First-principles data

- NaMnTiF6 (P312): DFT (r2SCAN) magnetization M 0.00 μ_B/atom
- NaGeAsO5 (P1): DFT (r2SCAN) magnetization M 0.00 μ_B/atom
- Li2CaN2 (I4/mmm): DFT (r2SCAN) magnetization M 0.00 μ_B/atom
- bcc Cr: DFT (r2SCAN) magnetization M 0.00 μ_B/atom